Computed values

Calculations on gadolinium pyrosilicate (Gd2Si2O7) (space group C2/m) (+1.5% (100) biaxial strain) with HSE06 yield a magnetization M of 1.27 μB per atom.
Calculations on BaCrF6 (space group R-3) with vdW-DF-C09 yield a magnetization M of 0.25 μB per atom.
Calculations on CsAuMnTe2 (space group Cmme) with r²SCAN (remark: not the ground state) yield a magnetization M of 1.00 μB per atom.
With LDA+SOC, we obtain for TaRuNi4 (space group F-43m) a magnetization M of 0.15 μB per atom.